Calculations on the dihafnium sulfide (10-12)/magnesium silicon arsenide (110) interface with r²SCAN+rVV10 yield a shortest film–substrate distance of 2.60 Å and an interface dipole Δ of -0.359 eV.
Calculations on P42/mnm IrO2(101) on R3m GeTe(11-20) with r²SCAN+rVV10 yield a shortest film–substrate distance of 1.82 Å and an interface dipole Δ of 0.895 eV.
With r²SCAN+rVV10, we obtain for the TaRu (110)/Mg2PN3 (100) interface a shortest film–substrate distance of 2.06 Å and an interface dipole Δ of 2.76 eV.
Calculations on the IrGe4 (0001)/barium metasilicate (001) interface with r²SCAN+rVV10 yield a shortest film–substrate distance of 1.96 Å and an interface dipole Δ of 2.57 eV.
Calculations on the tantalum nitride (10-11) (P-62m)/tin monoxide (001) interface with r²SCAN+rVV10 yield a shortest film–substrate distance of 2.61 Å and an interface dipole Δ of 0.203 eV.
Calculations on the tantalum nitride (10-10) (P-6m2)/monoclinic zirconia (110) interface with r²SCAN+rVV10 yield a shortest film–substrate distance of 1.93 Å and an interface dipole Δ of 2.12 eV.
Calculations on the ditantalum silicide (101)/t-ZrO2 (001) interface with r²SCAN+rVV10 yield a shortest film–substrate distance of 1.96 Å and an interface dipole Δ of -0.350 eV.
Calculations on P42/mnm V8N(110) on Pbam PbZrO3(001) with r²SCAN+rVV10 yield a shortest film–substrate distance of 1.90 Å and an interface dipole Δ of 1.27 eV.
With r²SCAN+rVV10, we obtain for the nickel germanide (101)/potassium oxide (111) interface a shortest film–substrate distance of 3.27 Å and an interface dipole Δ of 2.88 eV.
With r²SCAN+rVV10, we obtain for the HoTl (110)/indium antimonide (110) interface a shortest film–substrate distance of 2.93 Å and an interface dipole Δ of -0.311 eV.
Calculations on the thorium (111)/molybdenum trioxide (100) interface with r²SCAN+rVV10 yield a shortest film–substrate distance of 2.20 Å and an interface dipole Δ of -2.77 eV.
With r²SCAN+rVV10, we obtain for the Hf3Si2 (110)/t-ZrO2 (101) interface, fit 3 a shortest film–substrate distance of 1.98 Å and an interface dipole Δ of 0.647 eV.
With r²SCAN+rVV10, we obtain for P42/mnm IrO2(100) on P21/c Sr2B2O5(001) a shortest film–substrate distance of 2.00 Å and an interface dipole Δ of 3.33 eV.
With r²SCAN+rVV10, we obtain for P42/mnm RuO2(100) on Fm-3m BaF2(111), fit 3 a shortest film–substrate distance of 2.02 Å and an interface dipole Δ of 2.00 eV.
With r²SCAN+rVV10, we obtain for the copper (110)/lanthanum copper oxyselenide (101) interface a shortest film–substrate distance of 1.98 Å and an interface dipole Δ of 0.557 eV.
Calculations on the Zr5Ge3 (0001)/CaIn2P2 (0001) interface with r²SCAN+rVV10 yield a shortest film–substrate distance of 2.58 Å and an interface dipole Δ of -1.42 eV.